Computed values

compound; space group; functional; remark; result
monoclinic ZnGa2Se2S2; C2, No. 5; HSE; -; "mean separation ⟨d⟩ between selenium and its 3 closest neighbors 2.438 angstrom; mean separation ⟨d⟩ between sulfur and its 3 closest neighbors 2.320 angstrom"
cubic ZrTaRu2; Fm-3m, No. 225; HISS; without LO-TO splitting; highest optical phonon frequency at Γ 232 cm⁻¹